Computed values

WSeTe [Cmc21, no. 36] by rev-vdW-DF2 => relative energy E_rel (reference: Pnnm ordering) 13.83 meV per atom